First-principles data

defective BaZrO3 in the perovskite structure with 1 O vacancy and 2 Zr-site Sc per 8 f.u., lowest arrangement found, stress-free, space group P4/mmm, pseudocubic axes a ≤ b ≤ c by PBEsol on r²SCAN+rVV10 geometries (remark: not checked against measurements; its symmetry isn't settled) => mean Born effective charge Z*aa of Sc 4.60 e, ⟨Z*bb⟩ of Sc 4.60 e, avg. Sc Born effective charge (BEC, cc component) 2.86 e, mean Born effective charge Z*aa of O -2.88 e, ⟨Z*bb⟩ of O -2.88 e, avg. O Born effective charge (BEC, cc component) -2.81 e
8-formula-unit perovskite CaTiO3 cell containing 1 Sc in place of Ti and 1 H on interstitial sites, lowest arrangement found, stress-free, space group P1, pseudocubic axes a ≤ b ≤ c by PBEsol on r²SCAN+rVV10 geometries (remark: not checked against measurements) => mean Born effective charge Z*aa of Sc 4.96 e, ⟨Z*bb⟩ of Sc 4.62 e, avg. Sc Born effective charge (BEC, cc component) 4.89 e, mean Born effective charge Z*aa of O -2.98 e, ⟨Z*bb⟩ of O -2.83 e, avg. O Born effective charge (BEC, cc component) -2.85 e